[CCSD(T)//PBE0-D3(BJ)] gas-phase reaction Ge(iPr)Cl3 → GeCl3 + iPr: bond dissociation enthalpy at 298 K = 323.2 kJ/mol
[ωB97M-V/SMD//B3LYP-D4] reaction in which H₂O₂ oxidizes the Si-Si bond of the silicon model cluster SiH₂(SiH₃)-SiH₃ in water, 3 further explicit waters, etchant at 1 mol/L, multistep oxidation (remark: this method missed its lab check): Gibbs energy of the reactant complex relative to the separated reactants (25 °C) = 31.2 kJ/mol, Gibbs energy of the first transition state relative to the separated reactants (Si-O forms and 2 H transfers, 25 °C) = 111.8 kJ/mol, Gibbs energy of the intermediate relative to the separated reactants (with the bond whole, 25 °C) = 110.9 kJ/mol, Gibbs energy of the second transition state relative to the separated reactants (Si-O forms, Si-Si breaks, O-O breaks and H transfer, 25 °C) = 134.6 kJ/mol, Gibbs energy of the product complex relative to the separated reactants (25 °C) = -462.1 kJ/mol
[r2SCAN+rVV10] amorphous Ta2O5 with 4.7 OH per nm², reaction Hf(NEtMe)4 → Hf(NEtMe)3* + NEtMe* (Hf(NEtMe)4 = tetrakis(ethylmethylamido)hafnium), 1.27 nm² cell (remark: one patch of a glass that a learned potential made; other bonds change too; the slab has a lower form): Hf-O distance at the transition state (a bond that the reaction forms) = 2.04 Å, N-Ta distance at the transition state (a bond that the reaction forms) = 2.07 Å, Hf-N distance at the transition state (a bond that the reaction breaks) = 2.94 Å, lower bound on the transition state's imaginary frequency = 52 cm-1
[r2SCAN+rVV10] hexagonal wurtzite GaN with a cation-site Zn fraction of 4.17% and an anion-site O fraction of 4.17%, stress-free, one quasi-random Ga46Zn2N46O2 cell: mean Born effective charge of O (perpendicular to c) = -2.55 e, mean Born effective charge of O (along c) = -2.77 e
[HSE06-D3(BJ)//r2SCAN+rVV10] otherwise bare Si(001)-2×1 with a single-atomic-layer Ge termination, reaction SiH2* → SiH* + H* (decomposition of an adsorbed fragment; the group's H moves to a surface Ge atom that is bonded to its site) bridging neighbouring atoms of two dimers in one row (Ge and Ge), 2.36 nm² cell (remark: not checked against measurements; the reference surface relaxed to a lower form): reaction energy = 0.45 eV, reaction energy (to the product, at the best site found) = -0.24 eV
[transition-state theory on PBE0-D3(BJ) with Lindemann falloff] gas-phase reaction CH2CHCHCCCH2 → CH2CHCCCCH + H2 (remark: the same calculation in ωB97M-V missed its lab check on main-group rates): log10 of the rate constant in s⁻¹ (300 °C, in 100 Pa of N2) = -18.5
[ωB97X-D3(BJ)] gaseous Ru(C2Me2)(CO)3⁻, doublet, anion of: (2-butyne)tricarbonylruthenium: lowest Hirshfeld spin population on one carbonyl ligand = 0.09, highest Hirshfeld spin population on one carbonyl ligand = 0.15
[r²SCAN] interstitial O in amorphous In-Ga-Zn oxide (In:Ga:Zn = 1:3:2), at a site where it rests at charge 0 as a peroxide ion, with O bonded to Ga at 1.92 Å, Zn at 2.12 Å, and O bonded to Ga at 1.89 Å, Zn at 2.00 Å, Fermi level at the conduction band minimum, against ½O2 (remark: a learned potential made the glass; not checked against measurements, and a related check on crystals missed; one site in one model): formation energy (charge 0) = 0.78 eV, formation energy (charge -2) = -1.04 eV